* Li2B2O3F2 (space group Ccc2): r2SCAN density 2.39 g/cm³, energy above competing phases 76 meV/atom, cohesive energy 5.62 eV/atom
* RbLi4Ca2Sb3 (space group R-3m): r2SCAN density 3.50 g/cm³, energy above competing phases 31 meV/atom, cohesive energy 2.79 eV/atom
* BiSeI (space group P4/nmm): vdW-DF3-opt2 density 7.27 g/cm³, energy above competing phases 95 meV/atom [experiment: BiSeI (Pnma): density = 7.16 g/cm³ (298 K, X-ray)]
* GaMoI2Br4 (space group Pmma): r2SCAN+U+rVV10 density 4.77 g/cm³, energy above competing phases 83 meV/atom
* Fe3Rh2 (space group R-3m): r2SCAN density 9.48 g/cm³, energy above competing phases 60 meV/atom, cohesive energy 5.13 eV/atom, states at Fermi level 0.51 per eV per atom
* CsAgH2 (space group R-3c): r2SCAN density 4.25 g/cm³, energy above competing phases 39 meV/atom, cohesive energy 2.16 eV/atom
* HfPdAl (space group P63/mmc): r2SCAN density 10.16 g/cm³, energy above competing phases 80 meV/atom, cohesive energy 5.37 eV/atom, states at Fermi level 0.59 per eV per atom
* LiMg2AgC6 (space group P-1): r2SCAN density 2.56 g/cm³, cohesive energy 4.98 eV/atom
* Sr4NiCo2O9 (space group Cm): r2SCAN density 5.52 g/cm³, energy above competing phases 27 meV/atom, cohesive energy 5.10 eV/atom
* Ca6Cu2Sn7 (space group C2/m): PBE density 4.89 g/cm³, energy above competing phases -12 meV/atom, cohesive energy 3.26 eV/atom, states at Fermi level 0.34 per eV per atom
* NaRuP (space group P4/nmm): r2SCAN density 4.87 g/cm³, energy above competing phases -94 meV/atom, cohesive energy 4.27 eV/atom, states at Fermi level 0.21 per eV per atom
* Na2WTcO6 (space group P-1): r2SCAN+U density 6.24 g/cm³
* Li4Fe3O7 (space group C2/m): r2SCAN+U density 4.19 g/cm³, energy above competing phases 44 meV/atom, states at Fermi level 0.31 per eV per atom
* RbLi4Br5 (space group I-4): r2SCAN density 2.94 g/cm³, energy above competing phases 44 meV/atom, cohesive energy 3.12 eV/atom
* C14 ZrAl2 (space group P63/mmc): PBE density 4.53 g/cm³, energy above competing phases -37 meV/atom, cohesive energy 4.89 eV/atom, states at Fermi level 0.35 per eV per atom [experiment: density = 4.56 g/cm³ (C14, MgZn2 type Laves phase, calculated from X-ray cell)]
* SiAs2O5 (space group P21212): PBE density 2.65 g/cm³, energy above competing phases 63 meV/atom, cohesive energy 4.99 eV/atom
* Rb3Pt4In3 (space group Cmmm): r2SCAN density 8.08 g/cm³, energy above competing phases 58 meV/atom, cohesive energy 3.57 eV/atom, states at Fermi level 0.28 per eV per atom
* Cd3C2O5(CO3)2 (space group C2): r2SCAN density 4.48 g/cm³, energy above competing phases 66 meV/atom, cohesive energy 5.02 eV/atom
* CmH2 (space group Fm-3m): r2SCAN density 10.80 g/cm³, cohesive energy 3.46 eV/atom, states at Fermi level 0.213 per eV per atom
* Ca2ThI6 (space group C2/m): r2SCAN+rVV10 density 5.10 g/cm³, cohesive energy 3.65 eV/atom, states at Fermi level 0.563 per eV per atom
* Ba2NbMoO6 (space group Fm-3m): r2SCAN+U density 6.67 g/cm³, energy above competing phases -66 meV/atom
* AsP3S4 (space group R3m): r2SCAN+D4 density 2.20 g/cm³, energy above competing phases 204 meV/atom
* RbFe2F6 (space group Fd-3m): r2SCAN+rVV10 density 3.75 g/cm³, cohesive energy 4.49 eV/atom, states at Fermi level 0.86 per eV per atom
* MnVF6 (space group R-3): r2SCAN+U density 3.47 g/cm³, energy above competing phases -35 meV/atom